Within transition-state theory on r2SCAN+rVV10 (no better than guessing on published processes), the initial uptake of tetrakis(tert-butoxo)hafnium with no inhibitor on bare copper (111) vs. bare amorphous Al2O3 (10 Pa precursor partial pressure) (remark: this method missed its lab check on sticking probabilities; first steps on ideal surfaces, not a film's selectivity; one patch of a glass that a learned potential made; the limits are for a further step that takes 1 s or no time; this approach missed its lab check on selectivity; uptake on bare Al2O3 may be too high) is found to have a lower limit of log10 of the uptake rate on copper (111) over that on bare Al2O3 at 350 °C of -3.9 and a maximum estimated log10 of the Cu(111) to bare Al2O3 uptake-rate ratio at 350 °C of -0.2.